According to r²SCAN+rVV10, Ag3 Zr2 (P4/nmm) (face: (1 1 0), rich: Ag) has a surface energy of the most stable (110) termination in the Ag-rich limit of 1.43 J/m².